First-principles data

The (100) face of MoW$_{2}$Si$_{6}$ in #12 (11.8 Å film) was studied in SevenNet-0 (machine-learned potential), where its E$_{surf}$ equals 1.74 J m-2.
Within PBEsol, Te substituting for As in Al4SbAs3 in P-43m (1 in 12) is found to have a lattice parameter along the a axis of 5.829 Å, an avg. dopant–NN distance (4 neighbors) of 2.718 Å and a ΔV$_{atom}$/V$_{atom}$ of 1.311 %.
Within rVV10, the (110) face of gallite (copper gallium sulfide) (9.5 Å film) is found to have a calculated bandgap energy of 1.12 eV. Experimentally, bulk CuGaS2 (chalcopyrite, I-42d) has a band gap of 2.4 eV (300 K).
Within PBE, a neutral O interstitial in AlB2-type TaB2 in P6/mmm (24-atom cell, Ta-rich) (remark: doubtful: it includes the strain energy of another functional's geometry) is found to have an energy of formation of 2.54 eV.